DFT results

Compound, Space group, System, Method, Remark, Result
Ga5Mg(110), "C2/m, #12", 7.3 Å thick layer, DFT (r2SCAN), -, electronic density of states near the Fermi level (within about 0.2 eV) 0.259 states/eV per atom
InCuSc, "P-62m, #189", -, DFT (PBEsol), -, electronic density of states near the Fermi level (within about 0.2 eV) 0.408 states/eV per atom
AgAl, Fd-3m, "(001) surface, 10.0 Å film", DFT (PBEsol), doubtful, electronic density of states near the Fermi level (within about 0.2 eV) 0.390 states/eV per atom
Co2NiSe4(010), "C2/m, #12", 5.3 Å thick layer, DFT (LDA), -, electronic density of states near the Fermi level (within about 0.2 eV) 0.771 states/eV per atom; spin polarisation near the Fermi level -22.74 %; largest atomic spin magnetic moment 0.557 μB
AuAsTe, P-1, "(001) surface, 12.1 Å film", DFT (PBEsol), -, electronic density of states near the Fermi level (within about 0.2 eV) 0.402 states/eV per atom
SnAuCa4N2, "Amm2, #38", -, HSEsol, -, electronic density of states near the Fermi level (within about 0.2 eV) 0.179 states/eV per atom
VPd2Ag, P4/mmm, -, OFR2, -, electronic density of states near the Fermi level (within about 0.2 eV) 0.941 states/eV per atom; Fermi velocity averaged over the Fermi surface 3.327 10⁵ m/s
Hf2ZnC, Cmcm, "(001) surface, 6.7 Å film", DFT (PBEsol), -, electronic density of states near the Fermi level (within about 0.2 eV) 0.460 states/eV per atom